Computed values

When tetragonal ScMg2In intermetallic in P4/mmm is calculated with r²SCAN, the C11 is 76.6 GPa, the C12 is 65.4 GPa, the C13 is 31.7 GPa, the C33 is 96.0 GPa, the C44 is 49.5 GPa and the C66 is 56.7 GPa.
When C15H8O7S in P-1 is calculated with r2SCAN+rVV10, the n(S 3p) per atom summed over filled states is 1.1 and the sulfur 3p band centre (filled states only, valence band top at zero) is -7.76 eV.
When α′H-Ca2SiO4 in Pnma is calculated with r2SCAN with spin–orbit coupling, the valence-band spin splitting is 0.00 meV, the valence-band spin-splitting strength αv is 0.00 eV Å, the spin-splitting energy ΔE (CB) is 0.00 meV and the conduction band spin splitting parameter αc is 0.00 eV Å.
We ran r²SCAN on tetragonal La2ZrRh4Ge3 (lanthanum zirconium rhodium germanide) in P-4m2 and found that its ħω_p is 3.09 eV, its vF,rms is 4.03 ×10⁵ m/s, its ρ0 × λ is 21.4 ×10⁻¹⁶ Ω m², its minimum plasma energy ħω_p is 2.32 eV, its largest principal value of ωp is 3.41 eV and its resistivity–mean free path product along the best axis is 17.4 ×10⁻¹⁶ Ω m².
When hexagonal La2Co12Si7 (lanthanum cobalt silicide) in P-6 is calculated with r²SCAN, the electronic density of states at the Fermi level N(EF) is 0.66 per eV per atom.
When orthorhombic Ca3Pd5Al6 intermetallic in Pmmn is calculated with r²SCAN, the ħω_p is 4.12 eV, the vF,rms is 5.18 ×10⁵ m/s, the ρ0 × λ is 16.2 ×10⁻¹⁶ Ω m², the minimum plasma energy ħω_p is 2.39 eV, the largest principal value of ωp is 5.24 eV and the resistivity–mean free path product along the best axis is 10.2 ×10⁻¹⁶ Ω m².
We ran r2SCAN+rVV10 shifted to the HSE06 gap on triclinic Li2CeSnCl8 (lithium cerium tin chloride) in P-1 and found that its long-wavelength limit of the optical refractive index n∞ is 2.05, its high-frequency relative permittivity is 4.22, its Δn (long-wavelength limit) is 0.449, its Δn at 589 nm is 1.713, its absorption threshold for vertical transitions at α = 1 μm⁻¹ is 1.55 eV and its theoretical E_onset − Eg is 0.24 eV.
When tetragonal Hf2CuIn intermetallic in P4/mmm is calculated with r²SCAN, the ηQ(In) is 0.00, the abs(CQ) for In is 194 MHz and the frequency of the uppermost In NQR line is 32.4 MHz.